At the r2SCAN+rVV10 level, WRu2 [P2_1/m] shows a theoretical band gap of 0.0 eV.
According to HSE06, Mg3Nb6O11 [P-3m1] has a theoretical band gap of 1.2 eV.